Calculated properties

GGA-PBE gives ScMo3N (Pm-3m, cubic) (at 1.5 GPa) a calculated band gap of 0.0 eV.
HSE06@PBE gives Hg3S2Se (C2) (+2% biaxial strain in the (001) plane) a calculated band gap of 1.7 eV.